{"formula": "tricopper silicide (Cu3Si)", "sg": "Pm-3m, No. 221", "case": "(111)-oriented surface, film 8.3 angstroms in thickness", "xc": "hybrid DFT (HSE06)", "calculated band gap [eV]": 0.0}
{"formula": "Au3Al2(100) surface", "sg": "Pnma, No. 62", "case": "film 11.9 angstroms in thickness", "xc": "r2SCAN+D4", "calculated band gap [eV]": 0.0}
{"formula": "CaIrP", "case": "(100) film, about 8 Å thick (on the ordered crystal's own axes), with La for the outermost Ca", "xc": "vdW-DF-C09", "calculated band gap [eV]": 0.0}
{"formula": "Rh2B(010) surface", "sg": "Pnma, No. 62", "case": "film 5.7 angstroms in thickness", "xc": "HISS+SOC", "calculated band gap [eV]": 0.0}